{"formula": "tetragonal ZrW2", "sg": "I41/amd, no. 141", "case": "neutral W-site vacancy, under -2.4% of biaxial strain in the (001) plane, 24-atom cell", "xc": "LAK", "near-Fermi-level density of states (DOS, window half-width ≈ 0.4 eV) [states/eV per atom]": 0.652}
{"formula": "C15 MgCu2", "case": "Ni-for-Cu substitution, 1 in 16", "xc": "RPBE", "near-Fermi-level density of states (DOS, window half-width ≈ 0.4 eV) [states/eV per atom]": 0.393}
{"formula": "trigonal Hf2TiC3", "sg": "P-3m1, no. 164", "case": "neutral C self-interstitial, 24-atom cell", "xc": "r²SCAN", "near-Fermi-level density of states (DOS, window half-width ≈ 0.4 eV) [states/eV per atom]": 0.172}
{"formula": "trigonal TaNbN", "sg": "P31m, no. 157", "case": "O-for-N substitution (site 1 of 2), 1 in 9", "xc": "GGA-PBEsol", "near-Fermi-level density of states (DOS, window half-width ≈ 0.4 eV) [states/eV per atom]": 0.445}